First-principles data

formula & space group & case & method & work function [eV] \\
\hline
Ba3Pt7Au8 & Cmmm & (011) surface & r²SCAN & 4.23 \\
Mn2Pd7I & I4/mmm & (001) surface & r²SCAN & 4.57 \\